Computed values

Formula, Symmetry, System, Method, Remark, Result
PbSe2, Pa-3, interstitial H, r2SCAN+rVV10 with HSE06 band edges, -, (0/-) thermodynamic transition level above the valence band edge 0.01 eV; (0/-) thermodynamic transition level below the conduction band edge 0.91 eV
hexagonal HoCo3Cu2 (10-11) surface, No. 191, "outermost layer a half-occupied layer of Co, subsurface Cu", r²SCAN, 4f moments left out, "Co magnetic moment (topmost sites, within atomic spheres) 1.96 μ_B"